Computed values

Task: estimate the r2SCAN meta-GGA result for BeRh5Sc2B2 (P4/mbm).
Answer: ⟨q_Bader⟩(Sc) 1.62 e, ⟨q_Bader⟩(Rh) -0.87 e, ⟨q_Bader⟩(Be) 1.34 e and ⟨q_Bader⟩(B) -0.12 e

Task: estimate the r2SCAN meta-GGA result for Zn4Pd5Ti (P4/mmm).
Answer: ⟨q_Bader⟩(Ti) 1.34 e, ⟨q_Bader⟩(Pd) -0.63 e and ⟨q_Bader⟩(Zn) 0.45 e

Task: estimate the r2SCAN+U result for LiCoRuF6 (P-31c).
Answer: ⟨q_Bader⟩(Li) 0.92 e, ⟨q_Bader⟩(Co) 1.56 e, ⟨q_Bader⟩(Ru) 1.84 e and ⟨q_Bader⟩(F) -0.72 e

Task: estimate the r2SCAN meta-GGA result for Zn2Ni3Sr (P6/mmm).
Answer: ⟨q_Bader⟩(Sr) 1.31 e, ⟨q_Bader⟩(Ni) -0.41 e and ⟨q_Bader⟩(Zn) -0.04 e

Q: What does r2SCAN+rVV10 give for NpI4O12 (P4_2/n)?
A: The ⟨q_Bader⟩(Np) is 2.70 e, the ⟨q_Bader⟩(I) is 2.71 e and the ⟨q_Bader⟩(O) is -1.13 e.

Task: estimate the r2SCAN+U result for Rb2NpI4Cl2 (C2/m).
Answer: ⟨q_Bader⟩(Rb) 0.87 e, ⟨q_Bader⟩(Np) 2.10 e, ⟨q_Bader⟩(I) -0.62 e and ⟨q_Bader⟩(Cl) -0.68 e

Q: What does r2SCAN+rVV10 give for C15H17Br2FeN2O3 (P-1)?
A: The ⟨q_Bader⟩(N) is -1.25 e, the ⟨q_Bader⟩(H) is 0.07 e, the ⟨q_Bader⟩(Fe) is 1.83 e, the ⟨q_Bader⟩(C) is 0.22 e, the ⟨q_Bader⟩(O) is -1.20 e and the ⟨q_Bader⟩(Br) is -0.11 e.

Q: What does r2SCAN meta-GGA give for Ca3Ni6P5 (Pmmn)?
A: The ⟨q_Bader⟩(Ca) is 1.37 e, the ⟨q_Bader⟩(Ni) is 0.00 e and the ⟨q_Bader⟩(P) is -0.83 e.

Q: What does r2SCAN meta-GGA give for In3ZnPd2La3 (P-62m)?
A: The ⟨q_Bader⟩(La) is 1.42 e, the ⟨q_Bader⟩(Pd) is -1.28 e, the ⟨q_Bader⟩(Zn) is -0.53 e and the ⟨q_Bader⟩(In) is -0.39 e.

Task: estimate the r2SCAN meta-GGA result for Rh6ScP4 (P-6).
Answer: ⟨q_Bader⟩(Sc) 1.70 e, ⟨q_Bader⟩(Rh) -0.18 e and ⟨q_Bader⟩(P) -0.16 e

Q: What does r2SCAN meta-GGA give for BiAl2Sr6 (Immm)?
A: The ⟨q_Bader⟩(Sr) is 1.11 e, the ⟨q_Bader⟩(Al) is -2.00 e and the ⟨q_Bader⟩(Bi) is -2.18 e.

Q: What does r2SCAN meta-GGA give for ScBa2O4 (I4/mmm)?
A: The ⟨q_Bader⟩(Ba) is 1.55 e, the ⟨q_Bader⟩(Sc) is 2.05 e and the ⟨q_Bader⟩(O) is -1.29 e.

Task: estimate the r2SCAN meta-GGA result for Y2CuAuGe2 (P3m1).
Answer: ⟨q_Bader⟩(Y) 1.74 e, ⟨q_Bader⟩(Cu) -0.48 e, ⟨q_Bader⟩(Au) -1.26 e and ⟨q_Bader⟩(Ge) -0.87 e

Q: What does r2SCAN+rVV10 give for Pb2BiVO6 (P21/c)?
A: The ⟨q_Bader⟩(Pb) is 1.41 e, the ⟨q_Bader⟩(Bi) is 1.95 e, the ⟨q_Bader⟩(V) is 2.22 e and the ⟨q_Bader⟩(O) is -1.17 e.

Q: What does r2SCAN+rVV10 give for La6ReCl10 (P1)?
A: The ⟨q_Bader⟩(La) is 1.67 e, the ⟨q_Bader⟩(Re) is -2.20 e and the ⟨q_Bader⟩(Cl) is -0.78 e.

Q: What does r2SCAN meta-GGA give for Os2Ba3NaO9 (P6_3/mmc)?
A: The ⟨q_Bader⟩(Na) is 0.88 e, the ⟨q_Bader⟩(Ba) is 1.63 e, the ⟨q_Bader⟩(Os) is 2.29 e and the ⟨q_Bader⟩(O) is -1.15 e.

Q: What does r2SCAN+U give for SrNbV2O8 (P-3m1)?
A: The ⟨q_Bader⟩(Sr) is 1.70 e, the ⟨q_Bader⟩(Nb) is 2.81 e, the ⟨q_Bader⟩(V) is 2.24 e and the ⟨q_Bader⟩(O) is -1.12 e.

Task: estimate the r2SCAN meta-GGA result for V4FePt5 (P4/mmm).
Answer: ⟨q_Bader⟩(V) 1.12 e, ⟨q_Bader⟩(Fe) 0.69 e and ⟨q_Bader⟩(Pt) -1.03 e

Task: estimate the r2SCAN+U+rVV10 result for CuAgNaBr5 (C2/c).
Answer: ⟨q_Bader⟩(Na) 0.90 e, ⟨q_Bader⟩(Ag) 0.67 e, ⟨q_Bader⟩(Cu) 0.75 e and ⟨q_Bader⟩(Br) -0.46 e

Q: What does r2SCAN+rVV10 give for Sn2HgAs2 (R-3m)?
A: The ⟨q_Bader⟩(Hg) is -0.20 e, the ⟨q_Bader⟩(Sn) is 0.58 e and the ⟨q_Bader⟩(As) is -0.48 e.

Q: What does r2SCAN+rVV10 give for KAg2SbSe4 (I-42m)?
A: The ⟨q_Bader⟩(K) is 0.83 e, the ⟨q_Bader⟩(Ag) is 0.35 e, the ⟨q_Bader⟩(Sb) is 1.19 e and the ⟨q_Bader⟩(Se) is -0.68 e.

Q: What does r2SCAN meta-GGA give for molybdic anhydride (MoO3) (Pc)?
A: The ⟨q_Bader⟩(Mo) is 2.88 e and the ⟨q_Bader⟩(O) is -0.96 e.

Task: estimate the r2SCAN meta-GGA result for C15 Ni2Hf.
Answer: ⟨q_Bader⟩(Hf) 1.45 e and ⟨q_Bader⟩(Ni) -0.73 e

Q: What does r2SCAN+rVV10 give for NH4(H3PO4)(H2PO4) (P21/c)?
A: The ⟨q_Bader⟩(N) is -1.16 e, the ⟨q_Bader⟩(H) is 0.60 e, the ⟨q_Bader⟩(P) is 3.88 e and the ⟨q_Bader⟩(O) is -1.50 e.